First-principles data

* Ba₃Sc₂WO₉(10-10) slab (P-3m1, #164): r2SCAN (remark: with the H2O split) E_ad of H₂O on a metal(loid) cation -2.24 eV
* SnV₃O₉ (Cc, #9): r²SCAN+U density 3.28 g/cm^3, energy above the convex hull of competing phases 38 meV atom⁻¹
* MgIrO₄ (P2/c, #13): PBEsol average volume per atom 11 Å³/atom
* Nd₂Fe₄Co₁₃ (R3m, #160): r2SCAN bulk modulus K 134 GPa